Calculated properties

Task: estimate the optB88-vdW//rev-vdW-DF2 result for OH adsorbed on PF3-precovered Ir(111) with 2.9 PF3 per nm² (in-plane cell area 1.03 nm²) (remark: the same calculation in rev-vdW-DF2 missed its lab check on clean surfaces).
Answer: formation energy referenced to gas-phase H2O and H2 0.17 eV and change in adsorption energy relative to the clean surface (positive = weaker binding) -0.01 eV

Task: estimate the r²SCAN+rVV10//rev-vdW-DF2 result for Pt(111) with adsorbed OC(O)CC(O)O (remark: the same calculation in rev-vdW-DF2 missed its lab check).
Answer: formation energy E_f with respect to gaseous H2O, CH4 and H2 7.12 eV